{"compound": "1:2 ordered perovskite barium nickel niobate", "method": "r2SCAN+U", "mean Bader basin volume (Ba) [Å³]": 21.2, "mean Bader basin volume (Ni) [Å³]": 8.9, "mean Bader basin volume (Nb) [Å³]": 8.9, "mean Bader basin volume (O) [Å³]": 12.6}
{"compound": "C7H15B10N", "space_group": "P-1", "method": "r2SCAN+rVV10", "mean Bader basin volume (C) [Å³]": 10.1, "mean Bader basin volume (H) [Å³]": 9.5, "mean Bader basin volume (B) [Å³]": 6.0, "mean Bader basin volume (N) [Å³]": 15.3}
{"compound": "HfVFe", "space_group": "Imma", "method": "r²SCAN", "mean Bader basin volume (Hf) [Å³]": 15.1, "mean Bader basin volume (V) [Å³]": 13.7, "mean Bader basin volume (Fe) [Å³]": 17.0}
{"compound": "SrNiPdSb2", "space_group": "P4/nmm", "method": "r²SCAN", "mean Bader basin volume (Sr) [Å³]": 19.2, "mean Bader basin volume (Ni) [Å³]": 16.5, "mean Bader basin volume (Pd) [Å³]": 22.8, "mean Bader basin volume (Sb) [Å³]": 26.3}
{"compound": "MnSb4O12", "space_group": "P1", "method": "r2SCAN+U", "mean Bader basin volume (Mn) [Å³]": 6.8, "mean Bader basin volume (Sb) [Å³]": 9.1, "mean Bader basin volume (O) [Å³]": 13.1}
{"compound": "Ni7RhPt2", "space_group": "P-1", "method": "r²SCAN", "mean Bader basin volume (Ni) [Å³]": 10.6, "mean Bader basin volume (Rh) [Å³]": 13.9, "mean Bader basin volume (Pt) [Å³]": 16.3}
{"compound": "CaSc4Ni5", "space_group": "P4/mmm", "method": "r²SCAN", "mean Bader basin volume (Ca) [Å³]": 13.9, "mean Bader basin volume (Sc) [Å³]": 10.8, "mean Bader basin volume (Ni) [Å³]": 21.2}
{"compound": "Zr3Rh", "space_group": "Cmcm", "method": "r²SCAN", "mean Bader basin volume (Zr) [Å³]": 19.5, "mean Bader basin volume (Rh) [Å³]": 25.1}
{"compound": "Rb3Tl2Br5", "space_group": "C2/m", "method": "r2SCAN+rVV10", "mean Bader basin volume (Rb) [Å³]": 29.2, "mean Bader basin volume (Tl) [Å³]": 34.0, "mean Bader basin volume (Br) [Å³]": 44.9}
{"compound": "CaPd3B", "space_group": "Cmcm", "method": "r²SCAN", "mean Bader basin volume (Ca) [Å³]": 12.3, "mean Bader basin volume (Pd) [Å³]": 19.5, "mean Bader basin volume (B) [Å³]": 7.3}
{"compound": "LiBa2Pd4Bi3", "space_group": "P-4m2", "method": "r2SCAN+rVV10", "mean Bader basin volume (Li) [Å³]": 4.1, "mean Bader basin volume (Ba) [Å³]": 27.2, "mean Bader basin volume (Pd) [Å³]": 25.9, "mean Bader basin volume (Bi) [Å³]": 28.9}
{"compound": "ZrTaCo2Ir2Zn2", "space_group": "P-4m2", "method": "r²SCAN", "mean Bader basin volume (Zr) [Å³]": 12.2, "mean Bader basin volume (Ta) [Å³]": 12.7, "mean Bader basin volume (Co) [Å³]": 13.0, "mean Bader basin volume (Ir) [Å³]": 21.1, "mean Bader basin volume (Zn) [Å³]": 11.5}
{"compound": "Ba4FeRh2O9", "space_group": "P321", "method": "r2SCAN+U", "mean Bader basin volume (Ba) [Å³]": 22.9, "mean Bader basin volume (Fe) [Å³]": 9.3, "mean Bader basin volume (Rh) [Å³]": 11.1, "mean Bader basin volume (O) [Å³]": 13.2}
{"compound": "RbCrP2Se7", "space_group": "C2", "method": "r2SCAN+rVV10", "mean Bader basin volume (Rb) [Å³]": 29.7, "mean Bader basin volume (Cr) [Å³]": 10.8, "mean Bader basin volume (P) [Å³]": 15.0, "mean Bader basin volume (Se) [Å³]": 33.0}
{"compound": "Ba2AgO3", "space_group": "Immm", "method": "r²SCAN", "mean Bader basin volume (Ag) [Å³]": 17.8, "mean Bader basin volume (Ba) [Å³]": 23.7, "mean Bader basin volume (O) [Å³]": 14.6}
{"compound": "SrF4", "space_group": "C2/m", "method": "r²SCAN", "mean Bader basin volume (Sr) [Å³]": 16.7, "mean Bader basin volume (F) [Å³]": 13.0}